{"compound": "monoclinic Pt3SeS5", "space_group": "Cm", "system": "two-dimensional (2D) nanosheet, 1-layer", "method": "r2SCAN+D3(BJ)", "cleavage energy Ecl [J/m^2]": 0.43}